First-principles data

Formula & Space group & Method & Binding energy of the direct exciton with the ions' screening [eV] & Radius of the direct exciton with the ions' screening [Å] \\
\hline
chalcopyrite lithium thioindate & I$\bar{4}$2d & Pollmann-Büttner model on r²SCAN, with the ions' screening & 0.0768 & 12.9 \\
lead iodide (PbI$_2$) & Pnma & Pollmann-Büttner model on r²SCAN+rVV10, with the ions' screening & 0.0468 & 10.2 \\